Task: estimate the r²SCAN+rVV10 result for the (101) surface of ScTe2 [Pnma].
Answer: surface energy γ 0.4 J/m^2

Task: estimate the r2SCAN result for interstitial H in ZrCu2Al5 [I4/mmm].
Answer: binding energy Eb of one inserted H atom -0.98 eV, change in cell volume induced by one extra hydrogen atom 3.7 Å3 and change in total magnetization of the cell upon insertion of one H atom 0.00 μ_B

Q: What does r²SCAN+U give for Cu₇ZnCr₈O₃₂ [P1̄]?
A: The B0 is 84 GPa.

Q: What does an optimally tuned hybrid (PBE-based, with a spin-orbit correction) give for BeCdSi₂As₄ [I4̄]?
A: The computed difference between the minimum direct gap and the fundamental gap with the optimally tuned hybrid functional is 0.04 eV.

Q: What does r2SCAN give for wolframite-type gallium tantalate?
A: The shear modulus is 95 GPa and the modulus of elasticity is 250 GPa.

Task: estimate the r²SCAN+rVV10 result for Ba₃Sn₂ [P4/mbm].
Answer: crystallographic density Dx 5.10 g/cm3, decomposition energy ΔEd (compound minus competing phases) 104 meV per atom, cohesion energy 3.45 eV atom⁻¹ and density of states at the Fermi level 0.96 per eV per atom

Q: What does r2SCAN give for VB [R-3m]?
A: The crystallographic density Dx is 5.37 g/cm3, the cohesion energy is 6.04 eV atom⁻¹ and the density of states at the Fermi level is 0.372 per eV per atom.
Measurements on VB (Cmcm) find a density of 5.6 g/cm³.

Task: estimate the r²SCAN, against HSE06's band edges result for a S interstitial defect (Sᵢ) in cubic cadmium telluride [F4̄3m].
Answer: donor ionisation energy (EC − ED) 1.30 eV and energy separation between the deepest defect level and the nearest band edge 0.22 eV